Simulation summary

α-cristobalite SiO2(101) slab with 4.9 single Si–OH groups per square nanometer of surface, reaction O-WF5* + tBuOH → O-WF4(OtBu)* + HF (co-reactant's ligand exchange; following O-H* + WF6 → O-WF5* + HF; the grafted W is bonded to one O of the surface), computational cell spanning 1.63 nm^2 by transition-state theory on HSE06-D3(BJ)//r2SCAN+rVV10 with a ωB97M-V cluster correction (remark: r2SCAN+rVV10 missed its lab check on barriers; a higher saddle may lie on the way) → log10 of the rate constant of crossing the barrier in s⁻¹ (from the adsorbed state, 100 °C) -3.5, log10 of the rate constant of crossing the barrier in s⁻¹ (from the adsorbed state, 200 °C) -0.3, log10 of the rate constant of crossing the barrier in s⁻¹ (from the adsorbed state, 300 °C) 1.9, log10 of the rate constant of crossing the barrier in s⁻¹ (from the adsorbed state, 400 °C) 3.4
H-terminated Ge(100)-(2×1) (one H per dimer atom), etch step (*Ge)2(*GeH)Ge(OH) + H2O(g) + NH3(g) → (*Ge)(*GeH)Ge(OH)2 + *GeH + NH3(g) (H2O breaking the Ge-Ge back bond, with NH3 as the proton's relay), lateral cell size: 1.28 nm² by transition-state theory on rev-vdW-DF2//r2SCAN+rVV10 (remark: r2SCAN+rVV10 missed its lab check on barriers; a barrierless path may exist) → log10 of the rate constant of crossing the barrier in s⁻¹ (from the adsorbed state, 25 °C) -15.8, log10 of the rate constant of crossing the barrier in s⁻¹ (from the adsorbed state, 250 °C) -4.4, log10 of the rate constant of crossing the barrier in s⁻¹ (from the adsorbed state, 600 °C) 1.8
otherwise adsorbate-free Si(001)-2×1 at −1.5% in-plane strain, reaction SiH2Cl* → SiHCl* + H* (decomposition of an adsorbed fragment; the group's H moves to a surface Si atom that is three or more bonds from its site, and its Si atom bonds to a surface Si atom that is two bonds from its site) at the two atoms of one dimer (Si-SiH2Cl and Si-Cl), 2.29 nm² simulation cell by transition-state theory on HSE06-D3(BJ)//r2SCAN+rVV10 (remark: r2SCAN+rVV10 missed its lab check on barriers; a bare dimer is flat rather than buckled in some state; a spin crossing wasn't calculated; the reference surface relaxed to a lower form) → log10 of the rate constant of crossing the barrier in s⁻¹ (400 °C) 5.2, log10 of the rate constant of crossing the barrier in s⁻¹ (600 °C) 6.9, log10 of the rate constant of crossing the barrier in s⁻¹ (800 °C) 8.0, log10 of the rate constant of crossing the barrier in s⁻¹ (1000 °C) 8.8